Simulation summary

r2SCAN+U predicts that Ce<sub>2</sub>Hf<sub>2</sub>O<sub>7</sub> pyrochlore has a separation of the two highest valence bands in the VBM spin channel of 0.00 eV and a separation of the valence-band edges of the two spin channels of 2.50 eV.